A Zn atom (neighbours O at 1.95, 2.02 and 2.02 Å; H at 1.60 Å; nearest metal Zn at 2.77 Å; 1.6 Å from the defect) at an O vacancy holding one H (charge +1; as H on metal; the missing O was bonded to 1 In and 2 Zn; nearest metals Zn at 1.8 Å, Zn at 1.9 Å, In at 2.4 Å, In at 3.4 Å and Zn at 3.5 Å) in a-In-Zn-O (cation ratio In:Zn = 1:1) was studied in r2SCAN (remark: not checked against measurements; a learned potential made the glass; without the cell's charged background, about 0.2 eV higher per unit of positive charge; with the core hole its sign may differ), where its ΔEB(Zn 1s, initial state) with respect to the pristine-film Zn average equals 0.77 eV and its ΔEB(Zn 1s, initial state) with respect to the same site in the defect-free cell equals 1.01 eV.
A Zn atom (bonded to 4 O; 3.30 Å from the defect) at interstitial H (charge -1; as H on metal; nearest metals Zn at 1.6 Å, Zn at 1.9 Å, Zn at 2.1 Å, Zn at 3.0 Å and Zn at 3.1 Å) in amorphous In-Zn oxide (In:Zn = 1:5) was studied in r2SCAN (remark: not checked against measurements; a learned potential made the glass; usually not the lowest form at this charge; without the cell's charged background, about 0.2 eV higher per unit of positive charge; with the core hole its sign may differ), where its ΔEB(Zn 1s, initial state) with respect to the pristine-film Zn average equals -0.38 eV and its ΔEB(Zn 1s, initial state) with respect to the same site in the defect-free cell equals -0.29 eV.
A Zn atom (bonded to 3 O; to 4 O without the defect; 3.98 Å from the defect) at interstitial H (charge +1; as a hydroxyl; nearest metals Zn at 2.4 Å, Zn at 2.5 Å, Zn at 2.6 Å, Zn at 2.6 Å and Ga at 2.8 Å) in amorphous Ga-Zn oxide (Ga:Zn = 1:5) was studied in r2SCAN (remark: not checked against measurements; a learned potential made the glass; without the cell's charged background, about 0.2 eV higher per unit of positive charge; with the core hole its sign may differ), where its ΔEB(Zn 1s, initial state) with respect to the pristine-film Zn average equals 0.34 eV and its ΔEB(Zn 1s, initial state) with respect to the same site in the defect-free cell equals 0.38 eV.
Within r2SCAN, a Zn atom (neighbours O at 1.95, 1.99 and 2.07 Å; H at 1.62 Å; nearest metal Zn at 2.95 Å; 1.62 Å from the defect) at an O vacancy holding two H (charge 0; as two H on metals; the missing O was bonded to 2 In and 2 Zn; nearest metals Zn at 1.9 Å, In at 2.4 Å, Zn at 2.6 Å, In at 2.8 Å and Zn at 3.0 Å) in a-In-Zn-O (cation ratio In:Zn = 1:2) (remark: not checked against measurements; a learned potential made the glass; with the core hole its sign may differ) is found to have a ΔEB(Zn 1s, initial state) with respect to the pristine-film Zn average of 0.49 eV and a ΔEB(Zn 1s, initial state) with respect to the same site in the defect-free cell of 0.38 eV.
Within r2SCAN, a Zn atom (bonded to 5 O; 2.89 Å from the defect) at interstitial H (charge -1; as a hydroxyl; nearest metals Zn at 2.3 Å, In at 2.6 Å, In at 2.6 Å, Zn at 2.9 Å and In at 3.0 Å) in a-InGaZnO (In:Ga:Zn = 4:1:1) (remark: not checked against measurements; a learned potential made the glass; it may ionize in a larger cell; metals trap two of the electrons, and in HSE06 such forms are almost never as stable as charge +1; without the cell's charged background, about 0.2 eV higher per unit of positive charge; with the core hole its sign may differ) is found to have a ΔEB(Zn 1s, initial state) with respect to the pristine-film Zn average of 0.13 eV and a ΔEB(Zn 1s, initial state) with respect to the same site in the defect-free cell of 0.01 eV.
A Zn atom (bonded to 4 O; 3.71 Å from the defect) at an O vacancy with one H 3.2 Å away (charge -1; as H on metal; the missing O was bonded to 4 Zn; the metals nearest to the vacant site are Zn at 1.5 Å, Zn at 1.6 Å, Zn at 2.0 Å, Zn at 2.7 Å and Zn at 3.2 Å) in amorphous In-Zn oxide (In:Zn = 1:3) was studied in r2SCAN (remark: not checked against measurements; a learned potential made the glass; it may ionize in a larger cell; metals trap two of the electrons, and in HSE06 such forms are almost never as stable as charge +1; without the cell's charged background, about 0.2 eV higher per unit of positive charge; with the core hole its sign may differ), where its ΔEB(Zn 1s, initial state) with respect to the pristine-film Zn average equals -0.34 eV and its ΔEB(Zn 1s, initial state) with respect to the same site in the defect-free cell equals -0.04 eV.
Within r2SCAN, a Zn atom (bonded to 4 O; 3.81 Å from the defect) at interstitial H (charge -1; as H on metal; nearest metals In at 1.9 Å, In at 1.9 Å, Ga at 3.2 Å, Ga at 3.3 Å and Ga at 3.3 Å) in a-InGaZnO (In:Ga:Zn = 3:1:1) (remark: not checked against measurements; a learned potential made the glass; usually not the lowest form at this charge; without the cell's charged background, about 0.2 eV higher per unit of positive charge; with the core hole its sign may differ) is found to have a ΔEB(Zn 1s, initial state) with respect to the pristine-film Zn average of 0.43 eV and a ΔEB(Zn 1s, initial state) with respect to the same site in the defect-free cell of 0.01 eV.
Within r2SCAN, a Zn atom (bonded to 4 O; 3.91 Å from the defect) at interstitial H (charge -1; as a hydroxyl; nearest metals Ga at 2.4 Å, Ga at 2.5 Å, Ga at 2.6 Å, Ga at 2.6 Å and Ga at 2.9 Å) in a-Ga-Zn-O (cation ratio Ga:Zn = 5:1) (remark: not checked against measurements; a learned potential made the glass; metals trap two of the electrons; includes a lasting rearrangement of the glass; without the cell's charged background, about 0.2 eV higher per unit of positive charge; with the core hole its sign may differ) is found to have a ΔEB(Zn 1s, initial state) with respect to the pristine-film Zn average of -0.23 eV and a ΔEB(Zn 1s, initial state) with respect to the same site in the defect-free cell of -0.15 eV.
Within r2SCAN, a Zn atom (neighbours O at 1.85, 1.94, 2.02 and 2.04 Å; nearest metal Zn at 2.84 Å; 2.36 Å from the defect) at an O vacancy (charge +2; the missing O was bonded to 1 In, 1 Ga and 2 Zn; nearest metals Ga at 2.1 Å, Zn at 2.4 Å, In at 2.6 Å, Zn at 2.8 Å and In at 3.1 Å) in a-InGaZnO (In:Ga:Zn = 2:1:2) (remark: not checked against measurements; a learned potential made the glass; includes a lasting rearrangement of the glass; without the cell's charged background, about 0.2 eV higher per unit of positive charge; with the core hole its sign may differ) is found to have a ΔEB(Zn 1s, initial state) with respect to the pristine-film Zn average of 0.25 eV and a ΔEB(Zn 1s, initial state) with respect to the same site in the defect-free cell of 0.47 eV.
Within r2SCAN, a Zn atom (bonded to 5 O; to 4 O without the defect; 3.53 Å from the defect) at interstitial H (charge +1; as a hydroxyl; nearest metals Ga at 2.4 Å, Ga at 2.5 Å, Ga at 2.6 Å, In at 2.8 Å and Zn at 2.8 Å) in a-InGaZnO (In:Ga:Zn = 2:3:1) (remark: not checked against measurements; a learned potential made the glass; without the cell's charged background, about 0.2 eV higher per unit of positive charge; with the core hole its sign may differ) is found to have a ΔEB(Zn 1s, initial state) with respect to the pristine-film Zn average of -0.43 eV and a ΔEB(Zn 1s, initial state) with respect to the same site in the defect-free cell of 0.00 eV.
A Zn atom (with a share of the trapped electrons; neighbours O at 1.99, 2.05 and 2.05 Å; nearest metal Zn at 2.51 Å; 4.37 Å from the defect) at interstitial H (charge -1; as a hydroxyl; nearest metals Zn at 2.5 Å, Ga at 2.5 Å, Zn at 2.5 Å, Ga at 2.7 Å and Zn at 3.0 Å) in a-InGaZnO (In:Ga:Zn = 1:3:6) was studied in r2SCAN (remark: not checked against measurements; a learned potential made the glass; metals trap two of the electrons, and in HSE06 such forms are almost never as stable as charge +1; includes a lasting rearrangement of the glass; without the cell's charged background, about 0.2 eV higher per unit of positive charge; with the core hole its sign may differ), where its ΔEB(Zn 1s, initial state) with respect to the pristine-film Zn average equals 0.59 eV and its ΔEB(Zn 1s, initial state) with respect to the same site in the defect-free cell equals 0.72 eV.
Within r2SCAN, a Zn atom (bonded to 4 O; 3.36 Å from the defect) at an O vacancy holding two H (charge 0; as two H on metals; the missing O was bonded to 2 In and 2 Zn; nearest metals Zn at 1.8 Å, In at 2.2 Å, In at 2.4 Å, Zn at 2.6 Å and Ga at 3.3 Å) in a-InGaZnO (In:Ga:Zn = 1:1:2) (remark: not checked against measurements; a learned potential made the glass; with the core hole its sign may differ) is found to have a ΔEB(Zn 1s, initial state) with respect to the pristine-film Zn average of 0.21 eV and a ΔEB(Zn 1s, initial state) with respect to the same site in the defect-free cell of 0.03 eV.